Calculated properties

Formula	Case	Theory	Remark	Result
aminated monoclinic-phase HfO2(001) whose surface holds 3.8 bridging NH2 and 3.8 bridging OH per nm²	etch step *Hf + *OH + HCl(g) → *Hf-Cl + H2O(g) (HCl turning OH into H2O), in-plane supercell area: 1.06 nm2	r2SCAN+rVV10	the surface is metastable, as it has a lower form	net Bader charge on the reacting O atom at the saddle point -1.31 e; net Bader charge on the reacting Cl atom at the saddle point -0.57 e; net Bader charge on the reacting H atom at the saddle point 0.47 e
non-crystalline SiO2 with 4.1 surface OH groups per square nanometer	reaction [C2F3O2]* + Ru(tmm)(CO)3 → [C2F3O2]Ru(tmm)(CO)2* + CO (Ru(tmm)(CO)3 = tricarbonyl(trimethylenemethane)ruthenium) at a full inhibitor layer of CF3COOH (bound by CF3COOH + OH* → C2O2F3* + H2O; 3.4 per nm²), less one molecule per cell,, 1.45 nm² periodic slab model	r2SCAN+rVV10	an unconfirmed saddle; one patch of a glass that a learned potential made; the slab has a lower form	Bader partial charge on the reacting O atom in the transition-state structure -1.22 e; Bader partial charge on the reacting Ru atom in the transition-state structure 0.84 e; Bader partial charge on the reacting C atom in the transition-state structure 1.19 e
non-crystalline Al2O3 with 7.2 surface OH groups per square nanometer	reaction PH2(tBu) → PH(tBu)* + H* (PH2(tBu) = (tert-butyl)phosphine), 1.11 nm² periodic slab model	r2SCAN+rVV10	one patch of a glass that a learned potential made; the slab has a lower form	Bader partial charge on the reacting O atom in the transition-state structure -1.50 e; Bader partial charge on the reacting Al atom in the transition-state structure 2.56 e; Bader partial charge on the reacting P atom in the transition-state structure 1.41 e; Bader partial charge on the reacting H atom in the transition-state structure -0.60 e
non-crystalline Ta2O5 bearing 4.7 surface OH groups per nm²	reaction O-H* + HfCl4 → O-HfCl3* + HCl (first ligand exchange), computational cell spanning 1.27 nm^2	r2SCAN+rVV10	one patch of a glass that a learned potential made; charges from the smooth valence density	QTAIM charge on the reacting O atom at the transition state -1.21 e; QTAIM charge on the reacting H atom at the transition state 0.47 e; QTAIM charge on the reacting Hf atom at the transition state 2.49 e; QTAIM charge on the reacting Cl atom at the transition state -0.54 e
bare (0001) face of ruthenium	reaction RuO4 → RuO3* + O* at a full inhibitor layer of acetic acid (bound by AcOH → C2H3O2* + ½ H2; 7.6 per nm²), less one molecule per cell,, 1.57 nm² periodic slab model	r2SCAN+rVV10	-	Bader partial charge on the reacting O atom in the transition-state structure -0.84 e
amorphous Si2N2O with 1.7 NH2, 3.4 OH and 3.4 NH per nm²	reaction O-H* + SiCl4 → O-SiCl3* + HCl, 1.18 nm² cell	r2SCAN+rVV10	one patch of a glass that a learned potential made; the slab has a lower form	Bader partial charge on the reacting O atom in the transition-state structure -1.57 e; Bader partial charge on the reacting H atom in the transition-state structure 0.65 e; Bader partial charge on the reacting Si atom in the transition-state structure 3.04 e; Bader partial charge on the reacting Cl atom in the transition-state structure -0.70 e
Cu2O(100) with 5.6 bridging OH/nm² (model of native copper oxide)	reaction O-H* + HfCl4 → O-HfCl3* + HCl at a full inhibitor layer of aniline (bound by aniline + OH* → C6H6N* + H2O; 4.2 per nm²), less one molecule per cell,, 1.43 nm² periodic slab model	r2SCAN+rVV10	-	Bader partial charge on the reacting O atom in the transition-state structure -1.23 e; Bader partial charge on the reacting H atom in the transition-state structure 0.40 e; Bader partial charge on the reacting Hf atom in the transition-state structure 2.48 e; Bader partial charge on the reacting Cl atom in the transition-state structure -0.43 e
non-crystalline InGaZnO4 with 6.9 surface OH groups per square nanometer	reaction MoO2Cl2 → MoO2Cl* + Cl* at a full inhibitor layer of aniline (bound by aniline + OH* → C6H6N* + H2O; 4.3 per nm²), less one molecule per cell,, 1.16 nm² periodic slab model	r2SCAN+rVV10	one patch of a glass that a learned potential made; the slab has a lower form	Bader partial charge on the reacting O atom in the transition-state structure -1.24 e; Bader partial charge on the reacting Zn atom in the transition-state structure 1.27 e; Bader partial charge on the reacting Mo atom in the transition-state structure 2.54 e; Bader partial charge on the reacting Cl atom in the transition-state structure -0.57 e
hydroxylated ZrO2(-111) in the monoclinic phase, with 4.5 bridging OH/nm²	reaction O-H* + MoCl5 → O-MoCl4* + HCl at a full inhibitor layer of acetylacetone (enol) (bound by Hacac + OH* → C5H7O2* + H2O; 3.0 per nm²), 1.33 nm² periodic slab model	r2SCAN+rVV10	an unconfirmed saddle	Bader partial charge on the reacting O atom in the transition-state structure -1.01 e; Bader partial charge on the reacting H atom in the transition-state structure 0.46 e; Bader partial charge on the reacting Mo atom in the transition-state structure 2.20 e; Bader partial charge on the reacting Cl atom in the transition-state structure -0.46 e
clean TiN(100) surface	reaction [CHO2]* + Ru(tmm)(CO)3 → [CHO2]Ru(tmm)(CO)2* + CO (Ru(tmm)(CO)3 = tricarbonyl(trimethylenemethane)ruthenium) at a full inhibitor layer of HCOOH (bound by HCOOH → CHO2* + ½ H2; 5.6 per nm²), less one molecule per cell,, 1.78 nm² periodic slab model	r2SCAN+rVV10	-	Bader partial charge on the reacting O atom in the transition-state structure -1.25 e; Bader partial charge on the reacting Ru atom in the transition-state structure 0.79 e; Bader partial charge on the reacting C atom in the transition-state structure 0.93 e
non-crystalline TiO2 with 4.1 surface OH groups per square nanometer	reaction O-H* + Hf(MeCp)2Me2 → O-Hf(MeCp)Me2* + MeCpH (Hf(MeCp)2Me2 = dimethylbis(methylcyclopentadienyl)hafnium), 1.46 nm² periodic slab model	r2SCAN+rVV10	one patch of a glass that a learned potential made	Bader partial charge on the reacting O atom in the transition-state structure -1.19 e; Bader partial charge on the reacting H atom in the transition-state structure 0.44 e; Bader partial charge on the reacting Hf atom in the transition-state structure 2.31 e